Simulation summary

## LiAlC (lithium aluminum carbide) in F-43m, temperature: 300, carriers: electrons, doping: 19
r2SCAN meta-GGA results
effective POP energy: 92 meV
longitudinal elastic constant cl (input to AMSET): 337 GPa